Within r2SCAN+rVV10, a surface Ru atom (bonded to 9 Ru, and to Br of the adsorbate; level with the adsorbate-free surface's top heavy atom; one of 4 alike) beside intact adsorbed TiBr4 on pristine Ru(0001) (surface coverage 0.99 nm⁻²) (remark: partly dissociated, with a bond stretched by over 18%) is found to have a length of the shortest ruthenium–ruthenium bond of 2.57 angstrom, a largest bond length d(Ru–Ru) of 2.75 angstrom and a substrate–adsorbate bond distance d(Ru–Br) of 2.68 angstrom.